Calculated properties

Within r2SCAN, the point defect Pb_Al (site 1 of 2) in Ni4ZnAl3 (P4/mmm) (substituted fraction x = 1/12) is found to have an electronic DOS in a window of about ±0.4 eV centered on the Fermi energy of 0.439 states/eV per atom.
A (001) film of CrIr2 (about 8 Å thick ({0001} on the underlying hexagonal axes), with Pd for the outermost Ir) was studied in PBEsol, where its average nearest-neighbor distance equals 2.576 Å, its z_max − z_min of the atomic positions equals 6.652 Å and its distance from a substituent to the closest unsubstituted atom of the slab equals 2.622 Å.